Computed values

DFT-r2SCAN predicts that the (001) face of WK<sub>3</sub>S<sub>4</sub> (space group I-43m) (7.6 Å slab) has a work function Φ of 3.14 eV. DFT (LDA) gives the (010) face of Mo<sub>2</sub>WGe<sub>6</sub> (space group Fmmm) (8.2 Å slab) a work function Φ of 4.61 eV. DFT-r2SCAN predicts that the (110) face of AuMgCa<sub>2</sub> (space group P4/mmm) (10.2 Å slab) has a work function Φ of 2.80 eV. DFT-HSE06 gives the (100) surface of Rh3Pt (space group I4/mmm) (5.7 Å film) a work function Φ of 5.15 eV. DFT-r2SCAN predicts that the (001) surface of IrAl2 (space group Cmcm) (23.1 Å film) has a work function Φ of 4.20 eV. DFT (LDA) gives a (010) surface slab of Al<sub>4</sub>RhIr (≈7-Å-thick layer with the outermost Al substituted by Pt, indices in the ordered crystal's lattice basis) a work function Φ of 5.28 eV. rMS-RPBEl predicts that the (100) face of NiPdFe<sub>2</sub> (space group I4/mmm) (9.0 Å slab) has a work function Φ of 4.36 eV. DFT-HSE06 predicts that the (100) face of Ni<sub>2</sub>Pt<sub>4</sub>Fe<sub>3</sub> (space group C2/m) (15.7 Å slab) has a work function Φ of 4.47 eV. HISS predicts that S-site Sb (Sb<sub>S</sub>) (next to 3 Nb) in a sheet of Nb<sub>2</sub>NiS<sub>4</sub>Se<sub>2</sub> (on 1 of 12 sublattice sites) (remark: doubtful) has a work function Φ of 5.25 eV. mTASK gives the (010) face of Ta<sub>5</sub>ZrC<sub>6</sub> (space group Cmmm) (13.4 Å slab) a work function Φ of 2.74 eV. DFT-r2SCAN predicts that the (001) face of Pd<sub>2</sub>PtLa<sub>2</sub> (space group Immm) (12.1 Å slab) has a work function Φ of 2.27 eV. SCAN gives the (100) surface of AlB2P2As (space group I-4m2) (5.2 Å film) (remark: doubtful: the cell's symmetry or starting geometry may have kept it from a lower structure) a work function Φ of 5.28 eV. r²SCAN+D3(BJ) predicts that the (010) face of Zn<sub>5</sub>Pd<sub>6</sub>Mg (space group Cmmm) (6.1 Å slab) has a work function Φ of 4.53 eV. DFT (LDA) predicts that the (101) face of Sn<sub>2</sub>Nb (space group I4/mcm) (8.6 Å slab) has a work function Φ of 4.39 eV. DFT-HSE06 predicts that the (11-20) face of PdCoGe<sub>2</sub>Si<sub>2</sub> (space group R3m) (5.9 Å slab) has a work function Φ of 4.84 eV. DFT-r2SCAN predicts that the (001) face of NiLaGe<sub>2</sub> (space group Pnma) (10.5 Å slab) has a work function Φ of 3.77 eV. DFT-r2SCAN predicts that the (110) surface of AuCu (space group Pm-3m) (6.5 Å film) has a work function Φ of 4.95 eV. r²SCAN+SOC predicts that the (110) surface of Y2ZnAl (space group P4/mmm) (7.5 Å film) has a work function Φ of 3.67 eV. BEEF-vdW gives the (010) face of Rh<sub>6</sub>Mg<sub>5</sub>Te (space group Cmmm) (6.6 Å slab) a work function Φ of 4.40 eV. DFT-PBEsol predicts that the (11-20) face of Y<sub>2</sub>SiSe (space group R-3m) (12.1 Å slab) has a work function Φ of 3.70 eV. DFT-HSE06 predicts that the (11-20) face of Zr<sub>3</sub>O (space group P6<sub>3</sub>22) (11.2 Å slab) has a work function Φ of 3.28 eV. DFT-r2SCAN gives a (110) surface slab of Zn<sub>2</sub>Ag<sub>6</sub>Au (≈11-Å-thick layer with the outermost Ag substituted by Cu, indices in the ordered crystal's lattice basis) (remark: doubtful: the cells may differ in a second way, such as a distortion that only some of them made, so their differences needn't come from the stated change) a work function Φ of 4.51 eV. DFT-HSE06 predicts that the (11-20) surface of YScAu2Ga2 (space group P-3m1) (8.8 Å film) has a work function Φ of 4.27 eV. DFT-HSE06 predicts that the (100) face of Al<sub>5</sub>Cu<sub>4</sub>Co (space group C2/m) (10.0 Å slab) has a work function Φ of 4.05 eV.